First-principles data

[vdW-DF-cx] ordered Mg0.25Zn0.75O (Amm2, no. 38), -0.8% uniaxial strain along [010]: energy relative to the unstrained cell = 0.212 meV/atom, uniaxial stress, positive in tension = -0.689 GPa